DFT results

the B-for-Si substitution at plane 3, site 1 (4-fold coordinated by Si) in a-Ti$_{0.33}$Si$_{0.67}$-on-Si contact sample 4 was studied in a tunnelling model on r2SCAN (our DFT code, unrelaxed), where its log10 of the specific contact resistance in Ω cm² equals -9.44.
Within a tunnelling model on r2SCAN (VASP, relaxed, spin orbit: False), the In-for-Si substitution at plane 2, site 1 (4-fold coordinated by Si) in a-Ti$_{0.33}$Si$_{0.67}$-on-Si contact sample 3 is found to have a log10 of the specific contact resistance in Ω cm² of -9.13.